Computed values

rhombohedral Li₄BeP₂ (space group R3m) / hybrid DFT (HSE06) / calculated minimum direct band gap: 2.79 eV / ρ: 1.82 g/cc